Simulation summary

crystal, symmetry, system, method, Bader charge of Sn (at the transition state) [e], magnetic moment of Sn (at the transition state) [μB], relaxation volume (at the transition state) [Å³], shortest Sn-Si distance (at the transition state) [Å], shortest Sn-Zr distance (at the transition state) [Å]
ZrSi2, Cmcm, "Sn migration by the vacancy mechanism, on Si's site, paired with a vacancy of Si, axes c < a < b", DFT-r2SCAN, -0.27, 0, 6.8, 2.71, 2.86